Formula	Space group	Case	Method	Result
triclinic scandium thiophosphate (ScPS4)	No. 2	(010) face	r²SCAN+rVV10	surface energy 0.18 J/m2
monoclinic Ga22Li11Pt4Rh7	No. 12	H interstitial defect	r²SCAN	binding energy of one added H atom -0.68 eV; volume that one added H atom takes up 6.1 Å³; change of the cell's net moment with one H atom added 0.00 μB
trigonal Na2O2Sr	No. 164	ion: Na, by: vacancy, directions: 1	r²SCAN (on a learned potential's structures, which DFT didn't relax again where its forces were small, with any size correction from that potential's own relaxations)	migration barrier for Na by vacancies 0.23 eV
trigonal BrH3Sr2	No. 164	-	r²SCAN	formation energy -1.13 eV/atom
(010)-oriented orthorhombic PrPt surface	No. 63	-	RPBE	adsorption energy of H by RPBE -0.27 eV; adsorption energy of CH3 by RPBE 0.70 eV; adsorption energy of H less that of CH3 by RPBE -0.96 eV
BaThIr7	R-3m	(0001) surface	GGA-PBE	surface energy 0.73 J/m2
orthorhombic Pd2PtZn3	No. 65	-	r²SCAN	volume 14.0 Å³/atom
(110)-oriented orthorhombic B2Rh2Sr surface	No. 70	-	r²SCAN	surface energy 1.40 J/m2
MgNiSi	Pnma	(100) surface, no spin	r²SCAN	surface energy 1.36 J/m2
tetragonal As2CaNa2Sr	No. 129	-	r²SCAN+rVV10	volume 25.7 Å³/atom
monoclinic aluminum orthoborate (AlBO3)	No. 14	-	r²SCAN	net magnetic moment 0.00 μB/atom
(100)-oriented cubic AsNi2Zr surface	No. 225	nonmagnetic calculation	GGA-PBE	surface energy 0.37 J/m2